Calculated properties

| Formula | Symmetry | System | Functional | Remark | Result |
|---|---|---|---|---|---|
| orthorhombic SrBi2Nb2O9 | - | point defect F_O, site 4a at 0 0.3 0.46 | r2SCAN with HSE06 band edges | further charges may be stable | E_CBM - E(+1/0) 0.20 eV |
| Cu2SiSe2S | Cmc21 | - | GW (G0W0 from r2SCAN) | - | calculated direct gap Eg^dir 2.05 eV; calculated SOC-corrected band gap 1.87 eV; calculated direct band gap with SOC 2.03 eV |
| Bi2S6O21 | P-1 | Ho on Bi's site, site 2i at 0.34 0.41 0.72, in the growth that favours it most | r2SCAN+rVV10 with HSE06 band edges | Its formation energy is below zero at every Fermi level, so either the crystal takes up this defect in bulk, or a competing phase that would limit it isn't listed | formation energy with the Fermi level at midgap -0.76 eV |
| RbAuI2Cl2 | P2_1/c | - | r2SCAN+rVV10 | - | EFG Vzz (Au) 9.56 ×10²¹ V/m²; asymmetry parameter η of the Au EFG tensor 0.62 |
| VFeRu | P-3m1 | - | r2SCAN + SOC | - | m_orb(V) for M ∥ c -0.018 μB; m_orb(Ru) for M ∥ c 0.026 μB; V orbital moment for magnetization along the a axis -0.012 μB; Ru orbital moment for magnetization along the a axis 0.019 μB |
| V6NiRu5 | Imm2 | - | r²SCAN | - | formation energy per atom -0.27 eV atom⁻¹ |
| Ge7Si9 | Pm | point defect v_Ge, site 1a at 0.63 0 0.63 | HSE06 | further charges may be stable | E_CBM - E(-1/-2) 0.22 eV |
| Hf3O3N2 | Cmcm | point defect v_O, site 8f at 0 0.04 0.12, in the growth that favours it most | r2SCAN with HSE06 band edges | further charges may be stable | formation energy with the Fermi level at midgap 1.70 eV |
| CsRe(PO4)2 | P-3 | - | r2SCAN shifted to the HSE06 gap | - | direct-transition absorption coefficient α(589 nm) 3.7 per μm |
| Cu2ZnGeSe2S2 | Fmm2 | - | r2SCAN + SOC | The undoped crystal's own electrons and holes change the coefficient by 10 μV/K or more up to 10¹⁸ per cm³ at 600 K and up to 10¹⁹ at 900 K, and the second set's often at heavier doping and lower temperature too. Those values, of which some even have their sign reversed, hang on the gap, and on giving electrons and holes the same relaxation time. r2SCAN usually makes a gap too narrow. HSE06 gives these bands a gap of 1.13 eV | undoped thermopower at 300 K with ∇T along a -147 uV/K |
| SrPtAuAl5 | Imm2 | 197Au Mössbauer spectrum | r²SCAN | - | Au quadrupole splitting 0.38 mm/s; EFG Vzz (Au) 3.31 ×10²¹ V/m²; asymmetry parameter η of the Au EFG tensor 0.76 |
| Ti2Cu2Au | P4/mbm | 197Au Mössbauer spectrum | r²SCAN | - | Au quadrupole splitting 3.15 mm/s; EFG Vzz (Au) 29.7 ×10²¹ V/m²; asymmetry parameter η of the Au EFG tensor 0.00 |
| BaMgO2 | P4/nmm | point defect Cl_O, site 2c at 0.25 0.25 0.66, in the growth that favours it most | r2SCAN with HSE06 band edges | further charges may be stable | defect formation energy at the valence band maximum (q = +1) -1.85 eV |
| Rh14IrCu | Amm2 | 193Ir Mössbauer spectrum | r²SCAN | - | Ir quadrupole splitting -0.28 mm/s; EFG Vzz (Ir) -1.77 ×10²¹ V/m²; asymmetry parameter η of the Ir EFG tensor 0.37 |
| MnCoAlSi | Pmmm | - | r2SCAN + SOC | - | magnetic anisotropy energy density 0.0038 MJ/m³; magnetic anisotropy energy (MAE) 0.0005 meV per magnetic atom |
| Ba2PdF6 | Cmce | - | r2SCAN + SOC | The holes are so heavy that they may hop rather than move in bands, which the calculation assumes | intrinsic Seebeck coefficient at 900 K with DOS scattering -251 uV/K |
| MgAg8Au2 | C2/m | 197Au Mössbauer spectrum | r²SCAN | - | Au quadrupole splitting -0.18 mm/s |
| Cs2N2F | C2/m | - | HSE06 | - | calculated direct gap Eg^dir 1.46 eV |
| Pd5AuP2 | Immm | - | r²SCAN | - | EFG Vzz (Au) 12.7 ×10²¹ V/m²; asymmetry parameter η of the Au EFG tensor 0.01; magnitude of e²qQ/h at the Au site 168 MHz; highest-frequency Au NQR line 84.2 MHz |
| FePdPt2 | P4/mmm | - | r2SCAN + SOC | - | m_orb(Fe) for M ∥ c 0.059 μB; m_orb(Pd) for M ∥ c 0.018 μB; m_orb(Pt) for M ∥ c 0.059 μB; Fe orbital moment for magnetization along the a axis 0.061 μB; Pd orbital moment for magnetization along the a axis 0.002 μB; Pt orbital moment for magnetization along the a axis 0.086 μB |
| BaNdFe2O5 | P4/mmm | - | r2SCAN+U shifted to the HSE06 gap | 4f levels left out | direct-transition absorption coefficient α(589 nm) 26 per μm; maximum theoretical PV efficiency for a 0.5-micrometer-thick absorber (direct absorption only) 27.0 % |
| IrPdGe2 | Pmn2_1 | 193Ir Mössbauer spectrum | r²SCAN | - | Ir quadrupole splitting 1.63 mm/s; EFG Vzz (Ir) 9.77 ×10²¹ V/m²; asymmetry parameter η of the Ir EFG tensor 0.72 |
| NaLaHgF6 | P3 | - | r²SCAN | - | EFG Vzz (Hg) 1.66 ×10²¹ V/m²; asymmetry parameter η of the Hg EFG tensor 0.00; magnitude of e²qQ/h at the Hg site 15.5 MHz; highest-frequency Hg NQR line 7.77 MHz |
| fcc Co(100) deposited on Bi2SiO5(100) | - | - | r2SCAN+rVV10 with HSE06 band edges | this method failed a lab check: a barrier's change between two metals on one substrate | n-type Schottky barrier 1.22 eV |